DFT results

HfTiN2 [I41/amd]; r2SCAN; average DOS within approximately ±0.2 eV of the Fermi level 0.373 states/eV per atom
Sc2HfCu [P4/mmm, tetragonal], (110) surface plane, 8.9 Å film; PBEsol; average DOS within approximately ±0.2 eV of the Fermi level 1.192 states/eV per atom
AuAl8 [I4/mmm, tetragonal], (110) surface plane, 12.0 Å film; LDA (remark: doubtful); average DOS within approximately ±0.2 eV of the Fermi level 0.380 states/eV per atom
MgAl2B6 [P6/mmm], (10-10) surface, 13.6 Å film; HSE06; average DOS within approximately ±0.2 eV of the Fermi level 0.131 states/eV per atom
Ti3Mo2Pt [Cmmm, orthorhombic], (010) surface plane, 6.6 Å film; HSE06; average DOS within approximately ±0.2 eV of the Fermi level 0.789 states/eV per atom
TaPtS2Se2 [Cm, monoclinic], 2D form, 3 layers; LDA; average DOS within approximately ±0.2 eV of the Fermi level 0.581 states/eV per atom
InBiO2 [P6_3/mmc, hexagonal], (10-10) surface plane, 11.6 Å film; r2SCAN+D3(BJ) (remark: doubtful); average DOS within approximately ±0.2 eV of the Fermi level 0.108 states/eV per atom
TiNb4Mo5 [P4/mmm, tetragonal], (110) surface plane, 9.0 Å film; PBEsol; average DOS within approximately ±0.2 eV of the Fermi level 0.971 states/eV per atom
VSn2Se6 [P-31m, trigonal], 2D form, 1 layer; r2SCAN+rVV10 (remark: doubtful: the cells may differ in a second way, such as a distortion that only some of them made, so their differences needn't come from the stated change); average DOS within approximately ±0.2 eV of the Fermi level 0.341 states/eV per atom
CoCu [R-3m], (0001) surface, 16.4 Å film; PBEsol; average DOS within approximately ±0.2 eV of the Fermi level 0.594 states/eV per atom; spin polarization near the Fermi level -42.52 %; maximum atom-resolved spin moment 1.641 Bohr magnetons
U2Co2Al [P4/mbm, tetragonal], (100) surface plane, 7.0 Å film; LDA; average DOS within approximately ±0.2 eV of the Fermi level 2.266 states/eV per atom; spin polarization near the Fermi level 49.70 %; maximum atom-resolved spin moment 1.655 Bohr magnetons
Mo2RuNi, (100) film, about 8 Å thick ({110} on the underlying tetragonal axes); PBEsol; average DOS within approximately ±0.2 eV of the Fermi level 0.902 states/eV per atom
Zr2Rh2Au [P4/mbm], (100) surface, 11.0 Å film; optB86b-vdW (remark: doubtful: the cells may differ in a second way, such as a distortion that only some of them made, so their differences needn't come from the stated change); average DOS within approximately ±0.2 eV of the Fermi level 0.597 states/eV per atom
Fe5O8, (110) film, about 10 Å thick, with S for the outermost O; r2SCAN; average DOS within approximately ±0.2 eV of the Fermi level 0.255 states/eV per atom; spin polarization near the Fermi level -84.49 %; maximum atom-resolved spin moment 3.985 Bohr magnetons
Ru3CuAl8 [Immm, orthorhombic], (010) surface plane, 4.2 Å film; r2SCAN+SOC; average DOS within approximately ±0.2 eV of the Fermi level 0.381 states/eV per atom
TaW [Fd-3m, cubic], (110) surface plane, 9.1 Å film; r2SCAN; average DOS within approximately ±0.2 eV of the Fermi level 0.804 states/eV per atom
D024 TiPt3, (0001) surface plane, 4.5 Å film; optB88-vdW; average DOS within approximately ±0.2 eV of the Fermi level 1.247 states/eV per atom
HfNb2TiO8 [Cmm2, orthorhombic], (100) surface plane, 10.1 Å film; r2SCAN+D3(BJ); average DOS within approximately ±0.2 eV of the Fermi level 0.210 states/eV per atom; spin polarization near the Fermi level 43.28 %; maximum atom-resolved spin moment 0.555 Bohr magnetons
Zr3Rh2AuAl3 [P-62m, hexagonal], (10-10) surface plane, 6.3 Å film; PBEsol; average DOS within approximately ±0.2 eV of the Fermi level 0.851 states/eV per atom
Fe3PtNi3 [I4mm, tetragonal], (100) surface plane, 6.4 Å film; HSE06; average DOS within approximately ±0.2 eV of the Fermi level 0.249 states/eV per atom; spin polarization near the Fermi level 2.06 %; maximum atom-resolved spin moment 3.427 Bohr magnetons
YGeBi [Cmcm, orthorhombic], (001) surface plane, 6.2 Å film; vdW-DF-cx (remark: doubtful); average DOS within approximately ±0.2 eV of the Fermi level 0.591 states/eV per atom
AuBiAs [P213], (001) surface, 9.8 Å film; PBEsol; average DOS within approximately ±0.2 eV of the Fermi level 0.330 states/eV per atom
MgPt2Ni [I4/mmm, tetragonal], (100) surface plane, 5.9 Å film; HSE06; average DOS within approximately ±0.2 eV of the Fermi level 0.283 states/eV per atom; spin polarization near the Fermi level -21.94 %; maximum atom-resolved spin moment 1.463 Bohr magnetons
PdTl2 [I4/mcm, tetragonal], (101) surface plane, 4.4 Å film; SG4; average DOS within approximately ±0.2 eV of the Fermi level 0.436 states/eV per atom